We ran PBEsol on r2SCAN geometries on Ta on Rh's site at the antiphase boundary on (110) in RhAl (space group Pm-3m) (with a shift of 1/2[1-11], after sliding sideways from the ideal structure) (remark: not checked against measurements; the guest's magnetic state differs between sites; this method finds another magnetic state) and found that its E<sub>seg</sub> at the site nearest the fault plane, negative for binding is -1.040 eV.

When ZnO(10-10)-supported Ir_5 (clean surface, wurtzite phase) (lowest heaped or upright form) is calculated with r2SCAN+rVV10, the d<sub>min</sub>(Ir-Ir) in the cluster is 2.34 Å, the shortest bond length to surface O is 2.00 Å, the net Bader charge of the cluster is 0.11 e, the net spin magnetisation of the cluster by Hirshfeld partitioning is 0.9 μB and the E<sub>adh</sub>, frozen free-cluster reference (positive = bound) is 8.03 eV.

When the splitting of SiF<sub>3</sub>CH<sub>3</sub>* into CH<sub>3</sub>* and SiF<sub>3</sub>* on the NbSi<sub>2</sub>(10-12) surface with silicon as the outermost layer is calculated with r2SCAN+rVV10//rev-vdW-DF2 (remark: not checked against measurements), the reaction energy E<sub>rxn</sub>, non-interacting separate adsorbates is -0.39 eV.

We ran RPBE-D3//r2SCAN+rVV10 on Al(CH3)2Cl/InP(110) (clean surface) (coverage 0.68 per nm², intact) (remark: the same calculation in r2SCAN+rVV10 missed its lab check) and found that its binding energy relative to ½ (Me2AlCl)2 in the gas phase (negative = more stable than the free molecule) is -0.94 eV.

We ran PBEsol ΔSCF on r2SCAN+rVV10 geometries on a Zn atom (in C2H5Zn; bonded to C, and to 3 Ir of the surface) of reacted ZnEt2 (split into C2H5Zn (on Ir) and C2H5 (on Ir)) on pristine Ir(111) (coverage 0.98 per nm²) (remark: not checked against measurements; other products may be lower) and found that its core-level Zn 2p3/2 binding-energy shift (relative to Zn bonded to 2 C in gaseous ZnEt2, after adding the adsorbate-free surface's work function) is -1.95 eV.

When the C-S pair (C<sub>Si</sub>–S<sub>Si</sub>) in diamond cubic silicon (space group Fd-3m) (charge +1, spin 1/2, about C3v symmetry, nucleus: Si with 4 Si at 2.35 to 2.36 Å, 5.53 Å from the atom with the most spin, mean of 3 alike) is calculated with hybrid DFT (HSE06) (remark: sensitive to the k-mesh), the atomic spin population (Voronoi partitioning) is 0.014 electrons, the s contribution to the site's PAW-sphere spin magnetisation is 0.001 electrons and the p-projected spin magnetization within the atom's PAW sphere is 0.005 electrons.

We ran DFT-PBEsol on solute O at the coherent Ir(111)/Ru(0001) heterointerface (one solute atom per 0.77 nm², matched at 1:1 surface cells, rotated by 0°, Ru strained by 0.5% and 0.5%) (remark: the same calculation in r2SCAN missed its lab check; an idealized interface, with no sites tried inside the Ru; the conductor would break within itself first) and found that its solute-induced change in the work of separation per solute atom in the Rice-Wang model, solute on the Ir side after fracture (negative = embrittling) is -3.27 eV.

When TiCl4 adsorbed on amorphous HfO<sub>2</sub> with 6.7 OH per 100 Å² of surface (1.19 nm² cell, gas at 10 Pa) is calculated with transition-state theory on optB88-vdW//r2SCAN+rVV10 (remark: not checked against measurements; includes a surface proton's move; one patch of a glass that a learned potential made; the adsorbed molecule has a nearly broken bond), the log₁₀ of the equilibrium fractional surface coverage of the undissociated molecule at 250 °C, reactions excluded is 0.0.

We ran HSE06 ΔSCF on an O atom (bonded to 1 Si at 1.61 Å and 1 Al at 1.69 Å with an angle of 145°; 0.5 Å into the amorphous Al2O3 from the interface) in a stack of Al<sub>2</sub>O<sub>3</sub> on (001)-oriented Si (remark: atoms' shifts narrowly missed their lab check; one small model of the interface) and found that its ΔE<sub>B</sub>(O 1s) referenced to the average line position inside the a-Al<sub>2</sub>O<sub>3</sub> layer is -0.83 eV.

We ran PBEsol + Boltzmann transport with a constant relaxation time on Rb<sub>2</sub>Au<sub>3</sub> (space group Immm) (r2SCAN structure, axes a < b < c) (remark: the same calculation in r2SCAN missed its lab check on Hall coefficients for a constant mean free path; so anisotropic that a polycrystal's value can lie far from the mean) and found that its normal Hall coefficient at 295 K (low field along a, negative for n-type conduction) is -4.43 ×10⁻¹⁰ m³/C, its low-field Hall coefficient R<sub>0</sub> for H ∥ b at T = 295 K is -5.50 ×10⁻¹⁰ m³/C, its low-field ordinary Hall coefficient R<sub>H</sub> at 295 K for B ∥ c is 0.830 ×10⁻¹⁰ m³/C and its directional mean of the ordinary Hall coefficient for ω<sub>cτ</sub> ≪ 1 at 295 K (R<sub>H</sub> < 0 for electrons) is -3.04 ×10⁻¹⁰ m³/C.

We ran ωB97M-V//ωB97X-D3(BJ) on the gas-phase dissociation CF3COOH → CF2C(O)OH + F (parent molecule: trifluoroacetic acid) (remark: not checked against measurements) and found that its 0 K bond dissociation energy is 5.01 eV.

When a Ga atom (neighbours O at 1.82, 1.86, 1.90 and 1.99 Å; nearest metal Ga at 2.93 Å; 1.94 Å from the defect) at an O vacancy (charge +1; the missing O was bonded to 3 Ga; nearest metals Ga at 1.8 Å, Ga at 1.9 Å, Ga at 2.9 Å, Zn at 3.7 Å and Ga at 3.7 Å) in amorphous Ga-Zn mixed oxide with a molar Ga-to-Zn ratio of 5:1 is calculated with HSE06 on r2SCAN geometries (remark: a learned potential made the glass; this form is never the stable one in HSE06), the atomic s spin population ρ<sub>s</sub> in the PAW sphere is 0.011 electrons, the p-projected spin density integrated over the atomic PAW sphere is 0.014 electrons and the spin-up minus spin-down d occupation in the atom's PAW sphere is 0.009 electrons.

When the SiF<sub>2</sub>Br⁻ + I dissociation channel of electron attachment to an isolated SiF<sub>2</sub>BrI molecule is calculated with PBE0-D3(BJ)//ωB97X-D3(BJ) (remark: not checked against measurements), the minimum energy thermochemically required for the reaction at 0 K is 0.56 eV.

When HfCl<sub>4</sub>* on bixbyite Y<sub>2</sub>O<sub>3</sub>(111) fluorinated to 9.3 F per nm² (coverage 0.52 per nm², intact) is calculated with rev-vdW-DF2//r2SCAN+rVV10 (remark: not checked against measurements; one of several forms of this termination), the binding energy to the surface (negative if bound) is -2.22 eV.

We ran r2SCAN+rVV10 on a vacuum-separated ZrO<sub>2</sub> (100) slab containing 3 cation planes and constructed from the tetragonal structure (space group P42/nmc) (indexed on a 3.6 × 3.6 × 5.2 Å cell, bare) (remark: not checked against measurements; the film left that phase as it relaxed, and what it became depends on the search; the k-mesh can miss a band edge) and found that its IE (higher-E<sub>vac</sub> face) is 7.63 eV, its IP (surface with the lower vacuum level) is 7.54 eV, its electron affinity E<sub>ea</sub> of the termination with the higher vacuum energy is 3.24 eV, its electron affinity of the surface with the lower vacuum level is 3.15 eV and its computed band-gap energy (counting any surface states) is 4.4 eV.

When the gas-phase ion-pair formation e⁻ + tBuSH → (CH3)2CSH⁺ + CH3⁻ + e⁻ (parent molecule: tert-butanethiol) is calculated with r2SCAN-D4//ωB97X-D3(BJ) (remark: not checked against measurements), the minimum energy thermochemically required for the reaction at 0 K is 9.71 eV.